DFT results

At the LDA level, NiPtFeMn (Cmmm, no. 65) shows a spin polarisation near the Fermi level of -4.49 % and a largest spin moment on one atom of 2.392 μB. According to LAK, TiWMoHfO8 (Pmmm, no. 47) has a spin polarisation near the Fermi level of 88.93 % and a largest spin moment on one atom of 1.889 μB.